## KPt2S3 (R-3m)
r2SCAN meta-GGA results
shear modulus: 17 GPa
Young's modulus: 45 GPa

## Li5Sr2Al5 (P-6m2)
r2SCAN+rVV10 results
shear modulus: 27 GPa
Young's modulus: 64 GPa

## Sc4Ag3Ga (P4/mmm)
DFT (PBEsol) results
shear modulus: 35 GPa
Young's modulus: 93 GPa

## CaLa2CoO6 (P21/c)
r2SCAN+U results
shear modulus: 61 GPa
Young's modulus: 160 GPa